Computed values

amorphous InGaZnO4, O atom (of a hydroxyl; neighbours In at 2.12 Å (which has 6 O), In at 2.12 Å (6 O); H at 0.963 Å; 0.96 Å from the defect) at an O vacancy holding two H (charge +2; as one H on metal and a hydroxyl; the missing O was bonded to 2 Ga and 1 Zn; nearest metals Ga at 1.8 Å, Ga at 1.9 Å, Zn at 2.5 Å, Zn at 3.9 Å and Ga at 3.9 Å) by LAK ΔSCF on r2SCAN geometries (remark: a learned potential made the glass; without the cell's charged background, about 0.2 eV higher per unit of positive charge) → O 1s binding energy relative to the average for oxygen in the defect-free film 0.84 eV